Crystal & Space group & Case & Theory & Remark & Result \\
\hline
AsCdPSi & I2$_{1}$2$_{1}$2$_{1}$ & missing As atom & r2SCAN with HSE06 band edges & further charges may be stable & number of unpaired electrons per defect of charge +3 0.00; number of unpaired electrons per defect of charge +1 0.00; number of unpaired electrons per defect of charge 0 1; number of unpaired electrons per defect of charge -1 0.00 \\
MgHg2CdTe4 & I-42m & Te vacancy, in the growth that favours it most & r2SCAN+rVV10 with HSE06 band edges & - & formation energy at the VBM for charge state +2 0.60 eV; formation energy at the VBM for charge state 0 1.80 eV; formation energy at the VBM for charge state -1 2.95 eV; formation energy at the VBM for charge state -2 3.50 eV \\
La6Co13Sn & I4/mcm & (001) surface, ending in half a plane of Sn over 2 La & r²SCAN & - & displacement of surface tin atoms away from the middle of the slab -0.29 Å \\
zincblende InP & - & migration of the Mg interstitial, +2 charge state & RPA+ on HSE06's orbitals & - & migration energy E$_{m}$ for 3D transport 1.00 eV \\
AlGaSb$_{2}$ & P-4m2 & missing Al atom & r2SCAN+rVV10 with HSE06 band edges & - & number of unpaired electrons per defect of charge -1 0.00; number of unpaired electrons per defect of charge -2 1; number of unpaired electrons per defect of charge -3 0.00 \\
Ga$_{2}$MgS$_{2}$Se$_{2}$ & R-3m & missing Ga atom, Δμ at the growth limit of lowest defect ΔH$_{f}$ & r2SCAN+rVV10 with HSE06 band edges & further charges may be stable & formation energy at the VBM for charge state +3 1.55 eV; formation energy at the VBM for charge state +2 0.92 eV; formation energy at the VBM for charge state +1 0.97 eV; formation energy at the VBM for charge state 0 2.36 eV; formation energy at the VBM for charge state -1 3.08 eV; formation energy at the VBM for charge state -2 4.99 eV \\
cubic CdTe & - & substitutional Ag on the Cd site paired with substitutional Cl on the Te site & HSE06 & - & binding energy of the complex for $\mathrm{Ag_{Cd}}$′ + $\mathrm{Cl_{Te}}^{•}$ ⇌ ($\mathrm{Ag_{Cd}}$–$\mathrm{Cl_{Te}}$)$^{×}$ (energy released on pairing) 0.53 eV \\
Cu3PSe4 & Pmn21 & F on Se's site, site 2a at 0 0.82 0.14, in the growth that favours it most & r2SCAN with HSE06 band edges & - & formation energy at the VBM for charge state -1 1.84 eV \\
O$_{3}$Ru & P6$_{3}$22 & (10-12) facet, 2 O termination above Ru, 2 O and Ru & r²SCAN & - & half the trace of the surface stress tensor (tensile positive) -2.8 N/m \\
Ca2Sb & I4/mmm & O on Sb's site, in the growth that favours it most & r2SCAN+rVV10 with HSE06 band edges & further charges may be stable & formation energy at the VBM for charge state +1 2.53 eV; formation energy at the VBM for charge state -1 3.48 eV \\
Ge2As2Te5 & P-3m1 & Te vacancy, site 2d at 1/3 2/3 0.41 & r2SCAN+rVV10 with HSE06 band edges & further charges may be stable & number of unpaired electrons per defect of charge +2 0.00; number of unpaired electrons per defect of charge +1 1; number of unpaired electrons per defect of charge 0 0.00 \\
CaB2C2 & I4/mcm & interstitial C & r2SCAN with HSE06 band edges & - & zero-phonon transition energy for hole capture by the q = -1 defect 0.80 eV; relaxation energy E$_{rel}$ (hole capture, initial charge -1) 0.15 eV; mean phonon energy of the q → q + 1 hole-capture transition with q = -1 84 meV; HR factor S, lower limit (h⁺ capture, charge state -1) 1.8; ΔE$_{b}$ (classical, nonradiative hole capture, q = -1) 0.69 eV; PL band maximum ħω_max for radiative capture of a VBM hole in charge state -1 0.65 eV \\
rhombohedral F$_{3}$Ga & - & substitutional Zn on the Ga site, Δμ at the growth limit of lowest defect ΔH$_{f}$ & r2SCAN with HSE06 band edges & further charges may be stable & formation energy with the Fermi level at midgap 0.44 eV \\
cubic O$_{3}$Sc$_{2}$ & Ia-3 & substitutional Si on the Sc site paired with substitutional Si on the Sc site & HSE06 & - & M$_{tot}$ (q = +3) 1 Bohr magnetons; M$_{tot}$ (q = +2) 0 Bohr magnetons; M$_{tot}$ (q = 0) 0 Bohr magnetons; M$_{tot}$ (q = -2) 0 Bohr magnetons \\
Sr2GaAlSe5 & Cmc21 & Al vacancy & r2SCAN+rVV10 with HSE06 band edges & further charges may be stable & ε(+2/+1) − E$_{v}$ 0.06 eV; E$_{c}$ − ε(+2/+1) 2.21 eV; ε(+1/−2) − E$_{v}$ 0.99 eV; E$_{c}$ − ε(+1/−2) 1.28 eV; ε(−2/−3) − E$_{v}$ 1.32 eV; E$_{c}$ − ε(−2/−3) 0.94 eV \\
HfO$_{2}$ & Pca2$_{1}$ & substitutional Sc on the Hf site paired with substitutional Sc on the Hf site & PBE0 & the host may rearrange around Sc_Hf–Sc_Hf(+1); the host may rearrange around Sc_Hf(+1) & binding energy of the complex for $\mathrm{Sc_{Hf}}^{×}$ + $\mathrm{Sc_{Hf}}^{•}$ ⇌ ($\mathrm{Sc_{Hf}}$–$\mathrm{Sc_{Hf}}$)$^{•}$ (energy released on pairing) 1.06 eV \\
HfO$_{4}$Zr & Pc & substitutional Si on the Hf site paired with a missing O atom, compositionally ordered alloy & r²SCAN & - & ε(+2/0) − E$_{v}$ 3.38 eV; ε(0/−1) − E$_{v}$ 3.92 eV; ε(−1/−2) − E$_{v}$ 4.02 eV \\
O$_{7}$Sc$_{2}$Zr$_{2}$ & C2/m & (001) facet, half a layer of Sc termination above 2 O, from the bulk band edges & r²SCAN & - & conduction band minimum below the vacuum level 1.81 eV \\
N$_{2}$SrTi & P4/nmm & missing Sr atom & HSE06 & further charges may be stable & ε(+1/−2) − E$_{v}$ 0.27 eV; E$_{c}$ − ε(+1/−2) 1.69 eV \\
CaNi$_{2}$O$_{4}$ & P2/c & neutral missing O atom, Wyckoff position 4g (0.3, 0.18, 0.59), O-rich limit & r2SCAN+U & - & formation enthalpy 1.91 eV \\
Ga$_{7}$N$_{8}$Sc & Cm & substitutional O on the N site, site at 0.76 0 0.65, multiplicity 2, Wyckoff letter a & r2SCAN with HSE06 band edges & - & ε(+1/0) − E$_{v}$ 3.36 eV; E$_{c}$ − ε(+1/0) 0.03 eV \\
Al$_{4}$GeRu$_{5}$ & P4/mmm & (100) facet, Al$_{4}$Ge termination above 5 Ru & r²SCAN & - & electron work function 3.49 eV \\
AuBi$_{2}$La & P4/nmm & (101) facet, Bi termination above AuBi & r2SCAN+rVV10 & - & half the trace of the surface stress tensor (tensile positive) 0.3 N/m \\
La$_{3}$N$_{3}$Pt$_{2}$Si$_{2}$ & I4/mmm & (112) facet, Si termination above LaN & r²SCAN & - & half the trace of the surface stress tensor (tensile positive) 2.1 N/m \\